Computed values

GaGeP [P3m1, No. 156] by r2SCAN+SOC => harmonic mean of the directional hole effective masses 0.148 mₑ
SrMg2Cu2 [Fmmm, No. 69] by PET-OMat-S (machine-learned potential) => average volume per atom 22.3 A^3/atom
Rb2SrO2 [P-3m1, No. 164] by r²SCAN => formation energy -1.78 eV/atom
Mo2Co3Ag [P-6m2, No. 187] by r²SCAN => magnetic moment 0.67 μ_B/atom